DFT results

crystal, space group, case, method, remark, result
O₂₄Sc₇V₉(10-1) surface, #1, "top layer Sc, then Sc₂O₅, from the bulk band edges", HSE06, -, valence band maximum below the vacuum level 4.38 eV
BBa₂BrO₃, #164, "oxygen vacancy defect, in the growth regime where the defect forms most readily", r²SCAN with HSE06 band edges, further charges may be stable, defect formation enthalpy with the Fermi energy at midgap 0.35 eV
Cs₃PmPr₂S₆, #12, terbium substituting for praseodymium, r²SCAN+rVV10 with HSE06 band edges, -, "0–0 transition energy for electron capture starting from charge state +1 2.81 eV; Franck-Condon shift d_FC for capture of an electron by a center of charge +1 0.70 eV; ⟨ħω⟩ (e⁻ capture, initial q = +1) 23 meV; lower-bound Huang-Rhys factor for capture of an electron by the defect with charge +1 30.5; classical barrier for electron capture by multiphonon emission at a center of charge +1 1.61 eV; vertical emission energy for radiative electron capture by the +1 state 2.12 eV"
Ca(OH)Cl, P63mc, O vacancy, DD-RSH-CAM, further charges may be stable, charge-state transition level (+2/0) referenced to the VBM 3.93 eV; charge-state transition level (+2/0) under the CBM 5.00 eV; charge-state transition level (0/−1) referenced to the VBM 8.60 eV; charge-state transition level (0/−1) under the CBM 0.34 eV
Ba₂MnO₃(010) surface, #15, "top layer 2 Ba, then 2 O", r²SCAN+U, -, site-projected magnetic moment of the outermost Mn atoms 3.83 μ_B
MnRh₂Sc(111) surface, #123, "top layer MnRh2Sc, then MnRh2Sc", r2SCAN, -, workfunction 4.07 eV
NbS2, R3m, -, r²SCAN+rVV10, -, layer exfoliation energy 22.3 meV/Å²; exfoliation energy E_exf 72 meV per atom; IE (monolayer) 6.33 eV; electron affinity of an isolated layer 6.05 eV
NiC₆N₂H₄Br₂(100) surface, #26, "top layer half a layer of Br, then NiC₆N₂H₄, from the bulk band edges", r²SCAN+rVV10, -, electron affinity 4.63 eV
ordered Sb₂Se₂.₆₂₅S₀.₃₇₅, #2, "sulfur vacancy defect, Wyckoff site 2i, x = 0.12, y = 0.81, z = 0.3", r²SCAN+rVV10 with HSE06 band edges, further charges may be stable, charge-state transition level (+2/0) referenced to the VBM 0.77 eV; charge-state transition level (+2/0) under the CBM 0.71 eV
O₁₂Tm₆U, #148, "nitrogen substituting for oxygen, site (0.03, 0.2, 0.89), multiplicity 18, Wyckoff letter f", r²SCAN with HSE06 band edges, further charges may be stable, N_unpaired (q = +3) 0.00; N_unpaired (q = +2) 1; N_unpaired (q = 0) 1; N_unpaired (q = -1) 0.00
magnesium aluminate spinel, #227, nitrogen substituting for oxygen, r²SCAN with HSE06 band edges, -, charge-state transition level (0/−1) referenced to the VBM 2.89 eV; charge-state transition level (0/−1) under the CBM 4.28 eV
lanthanum dititanate (La₂Ti₂O₇), #4, "nitrogen substituting for oxygen, 2a position with (x, y, z) = (0.27, 0.66, 0.59)", r²SCAN with HSE06 band edges, -, N_unpaired (q = +3) 2; N_unpaired (q = +2) 1; N_unpaired (q = +1) 0.00; N_unpaired (q = -1) 0.00
gamma-lithium metaborate, -, oxygen self-interstitial, r²SCAN with HSE06 band edges, -, charge-state transition level (+2/+1) referenced to the VBM 0.54 eV; charge-state transition level (+2/+1) under the CBM 8.67 eV; charge-state transition level (+1/0) referenced to the VBM 1.79 eV; charge-state transition level (+1/0) under the CBM 7.42 eV; charge-state transition level (0/−2) referenced to the VBM 4.99 eV; charge-state transition level (0/−2) under the CBM 4.22 eV
B₂BiO₆Sc, #148, "nickel substituting for scandium, in the growth regime where the defect forms most readily", r²SCAN with HSE06 band edges, -, defect formation enthalpy with the Fermi energy at midgap -0.30 eV
Ag₂CdSSe₃Sn(111) surface, #8, "top layer Ag, then Se, from the bulk band edges", HSE06, -, valence band maximum below the vacuum level 5.89 eV
AlMo₄S₈(111) surface, #216, "top layer Al, then S, from the bulk band edges", HSE06, -, valence band maximum below the vacuum level 6.50 eV
InSnZr₆(10-10) surface, #187, "top layer ZrIn, then 2 Zr", r2SCAN, -, workfunction 3.93 eV
silicon-I, -, substitutional sulfur dopant paired with a single vacancy, r2SCAN, -, charge-state transition level (+1/0) referenced to the VBM 0.34 eV; charge-state transition level (0/−1) referenced to the VBM 0.82 eV
Ba₂O₅Y₂, #12, oxygen self-interstitial, r²SCAN with HSE06 band edges, further charges may be stable, emission linewidth at room temperature for electron capture by the -1 charge state 0.78 eV
Na3OCl, Pm-3m, interstitial H, DD-RSH-CAM, -, charge-state transition level (+1/−1) referenced to the VBM 5.05 eV; charge-state transition level (+1/−1) under the CBM 0.93 eV
N₃WY, #15, -, r2SCAN, -, cohesive energy with SOC 6.41 eV per atom
Ga₁₂PtTb₄(111) surface, #229, "top layer 3 Ga, then Tb₄Ga₆", r2SCAN, -, workfunction 4.14 eV
rock-salt scandium phosphide(110) surface, -, "top layer half a layer of ScP, then ScP", r2SCAN, -, workfunction 4.40 eV
ordered InAs₀.₂₅P₀.₇₅, #38, hydrogen in an interstitial position, HSE06, -, charge-state transition level (+1/0) referenced to the VBM 1.10 eV; charge-state transition level (+1/0) under the CBM 0.00 eV